NH2/NH-terminated a-Si3N4 with 6.9 HF/nm² adsorbed (rearranged structure), removal of one surface atom as NH3(g), cell area 1.16 nm² by r²SCAN+rVV10 (remark: not checked against measurements; a rebuilt layer, which a real surface needn't reach; an upper bound; one patch of a glass that a learned potential made) -> energy cost of removal at the easiest site found, with any ligands abstracted from the surface 0.50 eV
InGaZnO4 quenched into the amorphous state at 3 K ps⁻¹, O atom (bonded to 1 Ga and 3 Zn; 2.99 Å from the defect) at an O vacancy holding one H (charge -1; as H on metal; the missing O was bonded to 2 In and 1 Zn; nearest metals In at 1.8 Å, In at 1.8 Å, Zn at 2.0 Å, Ga at 3.0 Å and Ga at 3.4 Å) by LAK on r²SCAN geometries (remark: such values missed their lab check; a learned potential made the glass; metals trap two of the electrons, and in HSE06 such forms are almost never as stable as charge +1) -> ¹⁷O C_Q 3.08 MHz
Pt2Al3 (P-3m1) by PBEsol + Boltzmann transport (remark: the same calculation in r2SCAN missed its lab check) -> ρph along the a axis at 373 K 6.76 μΩ-cm, electron-phonon resistivity at 373 K along [001] 12.0 μΩ-cm, phonon-limited electrical resistivity at 373 K, averaged over directions 7.90 μΩ-cm
amorphous Al2O3 with 7.2 OH/nm², reaction C11H19O2* + H* → Hthd at a full inhibitor layer of 2,2,6,6-tetramethyl-3,5-heptanedione (enol) (bound by Hthd + OH* → C11H19O2* + H2O; 1.8 per nm²), supercell area of 1.11 nm² by r²SCAN+rVV10 (remark: this method missed its lab check on layers' densities and losses; crowded by its periodic images; one patch of a glass that a learned potential made; the slab has a lower form) -> energy barrier 1.41 eV
gaseous (di-sec-butylamino)silane (SiH3(NsBu2)), C atom (bonded to 2 H and 2 C; one of 2 alike), isolated, in vacuum by r²SCAN ΔSCF on r²SCAN+rVV10 geometries -> C 1s core-electron binding energy (CEBE) relative to vacuum after calibration to a single measured line 290.26 eV, shift in C 1s core ionisation energy relative to carbon attached to 4 H in CH4 gas -0.58 eV, initial-state term of ΔEB(C 1s) relative to C attached to 4 H in CH4 gas 0.45 eV, C 1s final-state shift (screening part only) vs. C bonded to 4 H in CH4(g) -1.03 eV
C2H2* → 2 CH* on O-precovered Rh(111) (11.9 O/nm²), A = 1.01 nm² by rev-vdW-DF2 (remark: not checked against measurements; the layer rearranges into a higher form than its reference, and a lower one may exist) -> reaction energy at infinite separation of the adsorbed species 0.09 eV
gas-phase dissociation SiH2(PMe3)⁻ (in loosely held pieces) → SiH2⁻ + PMe3 by ωB97M-V//ωB97X-D3(BJ) (remark: not checked against measurements; the ion is at best metastable; a dipole-bound anion wouldn't show in this basis) -> ΔE of dissociation at 0 K 0.22 eV
ZnEt2 adsorbed on bare GaN(10-10), coverage 0.55 per nm², intact by r²SCAN+rVV10 (remark: at best metastable, as a reacted form is lower in r2SCAN+rVV10) -> surface distortion energy 0.25 eV, adsorbate distortion energy 0.75 eV, adsorbate-slab interaction energy, excluding deformation energies -2.63 eV, Ec^nl contribution to E_ads -0.47 eV
amorphous HfO2/monolayer WSe2 stack, Hf atom (bonded to 7 O at 1.99 to 2.26 Å; 2.2 Å into the amorphous HfO2 from the interface) in a stack by HSE06 on HSE06+D3(BJ) geometries (remark: one small model of the interface) -> ground-state IAO charge of Hf 1.57 e
cubic potassium hexaboride (Pm-3m), crystal structure from r2SCAN by LAK + Boltzmann transport with a constant mean free path (remark: the same calculation in r2SCAN missed its lab check) -> ordinary Hall coefficient R0 in the weak-field limit at 295 K (negative for electron-like carriers) 3.42 ×10⁻¹⁰ m³/C
decomposition of surface-bound CH3C(CH2)C(CH2)(CH3)O to surface-bound CH3C(CH2)(O)C(CH2)CH2 and hydrogen adatom on Ru(10-11) by optB88-vdW//rev-vdW-DF2 (remark: not checked against measurements) -> reaction energy at infinite separation of the adsorbed species -0.37 eV
amorphous gallium-zinc oxide (1:2 Ga:Zn), O atom (bonded to 2 Ga and 1 Zn; to 2 Ga and 2 Zn without the defect; 2.81 Å from the defect) at an O vacancy holding two H (charge 0; as two H on metals; the missing O was bonded to 1 Ga and 3 Zn; nearest metals Zn at 1.6 Å, Ga at 1.9 Å, Zn at 1.9 Å, Zn at 3.0 Å and Zn at 3.2 Å) by HSE06 on r²SCAN geometries (remark: such values missed their lab check; a learned potential made the glass) -> ¹⁷O C_Q 4.93 MHz
amorphous indium-gallium oxide (1:1 In:Ga), O atom (bonded to 1 In and 2 Ga; 3.54 Å from the defect) at an O vacancy (charge 0; the missing O was bonded to 1 In and 2 Ga; nearest metals Ga at 1.6 Å, In at 2.2 Å, Ga at 3.1 Å, Ga at 3.7 Å and In at 3.8 Å) by r2SCAN (remark: such values missed their lab check; a learned potential made the glass) -> ¹⁷O C_Q 5.41 MHz, EFG asymmetry parameter η 0.17
zb-GaN:Ca,Ti with Ca on 12.5% and Ti on 12.5% of cation sites, zero external stress, random alloy modelled by one Ga36Ca6Ti6N48 SQS by LDA (remark: not checked against measurements; sensitive to the k-mesh or electronic state) -> energy relative to the wurtzite phase 15.1 meV per formula unit
Sn-doped polar orthorhombic (Pca2_1) HfO2 with Sn on 3.12% of the cation sites and uncompensated vacancies on 1.56% of the O sites, stress-free cell, one SQS of composition Hf31SnO63, uniform +P to -P reversal, polar ↔ spacer layers by r²SCAN+rVV10 (remark: another path to the same state is lower) -> volume per cation at the transition state 35.14 Å3, calculated energy gap (at the transition state) 3.51 eV
monoclinic ZrO2(-111), hydroxylated (4.5 bridging OH per nm²), reaction O-H* + MoO2Cl2 → O-MoO2Cl* + HCl at a full inhibitor layer of butylphosphonic acid (bound by BuPO3H2 + OH* → PC4H10O3* + H2O; 4.5 per nm²), 1.33 nm² surface unit cell, gas-phase pressure of 10 Pa by transition-state theory on r²SCAN+rVV10 (remark: not checked against measurements; from a constrained structure, not a true saddle; the reference layer relaxed to a lower form; with estimated vibrations) -> log₁₀ of the Arrhenius prefactor for the surface reaction starting from the adsorbed state, in s⁻¹, at 400 °C 11.0, log10 of the rate constant from the adsorbed state in s⁻¹ at 400 °C -14.2
antipolar orthorhombic (Pbca) HfO2 with Ce on 6.25% of the cation sites, with the dopants filling adjacent cation planes in turn, normal to the polar phase's c axis, unstrained Hf30Ce2O64 supercell by r²SCAN+rVV10 -> mean Bader charge on Ce atoms 2.41 e, mean Bader charge on Hf atoms 2.73 e, mean Bader charge on O atoms -1.36 e
bare W(110), reaction OctSH → C8H17S* + H* (by S-H scission; OctSH = 1-octanethiol), 1.48 nm² cell by r²SCAN+rVV10 (remark: crowded by its periodic images) -> Bader partial charge on the reacting W atom in the transition-state structure 0.12 e, Bader partial charge on the reacting S atom in the transition-state structure -0.40 e, Bader partial charge on the reacting H atom in the transition-state structure -0.05 e
the gas-phase dissociation CoHCl⁺ (rearranged) → CoCl⁺ + H by ωB97M-V//ωB97X-D3(BJ) (remark: not checked against measurements) -> ΔE of dissociation at 0 K 2.87 eV
an isolated pair of neutral Mg and V atoms, lowest electronic state found, classical scattering by the repulsive part of the potential, by centre-of-mass energy by scalar-relativistic PBE0 (remark: not checked against measurements) -> σm at 100 eV 3.03 Å², σm at 300 eV 1.63 Å², σm at 1000 eV 0.729 Å², σm at 3000 eV 0.327 Å²
surface-hydroxylated m-HfO2(-111) (2.3 OH_t and 2.3 OH_br per nm²), surface O atom (bonded to 3 Hf, and to Al of the adsorbate; 1.3 Å below the adsorbate-free surface's top heavy atom) beside intact adsorbed AlMe2(OiPr), adsorbed at an areal density of 0.76/nm² by r²SCAN ΔSCF on r²SCAN+rVV10 geometries (remark: its lab check passed, but had no case like this) -> O 1s XPS binding energy referred to the vacuum level of the surface before adsorption and calibrated to a single measured peak 535.18 eV, O 1s core-level shift with respect to the substrate line -0.03 eV, initial-state O 1s chemical shift referenced to the substrate signal -0.27 eV, core-hole screening contribution to the O 1s BE shift relative to the substrate signal 0.24 eV
cubic indium phosphide (F-43m), phosphorus vacancy defect (Vac_P), charge +2, spin 1/2, about C3v symmetry, nucleus: P with 4 In at 2.55 to 2.56 Å, 6.27 Å from the atom with the most spin, mean of 6 alike by r²SCAN on HSE06 geometries (remark: this charge is never the stable one; the isotropic part lacks core polarization) -> A_iso(³¹P) 12.0 MHz, ³¹P dipolar HFC A_dip (A∥ = A_iso + 2A_dip) 1.21 MHz
clean Mo(110) surface, Si atom (bonded to H and 3 Cl) of intact adsorbed SiHCl3, adsorbed at an areal density of 0.89/nm² by RPBE ΔSCF on r²SCAN+rVV10 geometries (remark: its lab check passed, but had no case like this; at best metastable, as a reacted form is lower) -> Si 2p3/2 binding energy (referenced to the Fermi level, calibrated to one measured line) 102.81 eV
the reaction Ti(CH3)2Cp2(g) + Si2Cl6(g) + 7 H2(g) → TiSi2(s) + 6 C2H4(g) + 6 HCl(g) by CCSD(T) with measured sublimation enthalpies and rev-vdW-DF2's formation energy of the solid -> ΔH_rxn(298 K) 5.11 eV
gaseous HfCl(OH)2, name: chlorodihydroxohafnium by ωB97M-V//ωB97X-D3(BJ) -> ΔE for cation relaxation from the neutral equilibrium structure -0.25 eV, energy of the optimised anion relative to the vertically formed anion -0.14 eV
V_O near the a-Al2O3/a-In3GaZn2O8 interface, 4.2 Å from interface 2 in a-Al2O3, coordinated by 3 Al by HSE06 (remark: one site in one model) -> total spin moment in charge state +1 1 Bohr magnetons, R_min(Al-Al) across the vacancy (charge +1) 2.95 Å, maximum Hirshfeld spin moment on a single atom (Al), charge state +1 0.47 Bohr magnetons
W(CO)6 on the bare copper (111) surface, molecular adsorbate, areal density 1.14 nm⁻² by r²SCAN+rVV10 (remark: at best metastable, as a reacted form is lower in r2SCAN+rVV10) -> shortest O(adsorbate)-Cu(surface) bond length 2.38 Å, shortest C(adsorbate)-Cu(surface) bond length 1.97 Å, largest change in tungsten-carbon bond length on adsorption 0.163 Å, largest change in carbon-oxygen bond length on adsorption 0.040 Å
amorphous SiBCN with 8% H (modelled as Si28B24N54C8H10), one N2 molecule, at one cell's bottleneck, in a ring of 3 Si, 2 B, 1 C and 4 N atoms, centred 1.17 Å from the nearest atom of the undisturbed glass, closest contact N to N 2.26 Å by PBE0-D3(BJ) on r²SCAN+rVV10 geometries (remark: not checked against measurements; the glass is a bond-switching model; for the intact gas, which may also react with the glass; counted from a lower form of the glass) -> bottleneck energy of the easiest permeation path through the glass, relative to the permeant in vacuum 4.10 eV, activation energy for diffusion, from the most stable site to the top of the easiest path through the glass 4.30 eV
gaseous InMe3(CO) by PBE0-D3(BJ) -> dipole moment of the molecule, μ 1.18 D, E_HOMO -6.87 eV, calculated HOMO-LUMO separation 5.34 eV, zero-point energy (ZPE) 293.8 kJ/mol, standard molar entropy at 298 K 453 J/(mol K), harmonic frequency of the strongest IR band 2261 cm⁻¹
amorphous TiO2 with 4.1 OH per nm², bis(2,4-dimethylpentadienyl)ruthenium adsorbed, 1.46 nm² cell, gas at 10 Pa by transition-state theory on optB88-vdW//r²SCAN+rVV10 (remark: not checked against measurements; one patch of a glass that a learned potential made) -> log10 θeq of the intact molecule at 250 °C, neglecting reactions -0.7
Si(100)-(2×1) surface made up of H–Si–Si–OH dimers with all OH groups on one side of the row, band of the antisymmetric C-H stretch of CH3 bonded to N (the lower in wavenumber of 2 such; 4 modes per cell) at the reacting site after the step O-H* + Hf(NEtMe)4 → O-Hf(NEtMe)3* + HNEtMe, simulation cell of 1.2 nm² by PBEsol (remark: the product may have lower forms) -> average bond length for the stretching mode 1.111 Å
gas-phase addition Nb((CH3)3CN)(N(CH3)2)3 + SiH4 → NbH(SiH3NC(CH3)3)(N(CH3)2)3 by ωB97M-V//ωB97X-D3(BJ) -> Eckart transmission coefficient for the highest-energy transition state at 100 °C 1, Eckart transmission coefficient for the highest-energy transition state at 200 °C 1, Eckart transmission coefficient for the highest-energy transition state at 300 °C 1, Eckart transmission coefficient for the highest-energy transition state at 400 °C 1